Calculated properties

Ti₂CuGe (P4/mmm, No. 123) by HSEsol → calculated VBM–CBM gap 0.00 eV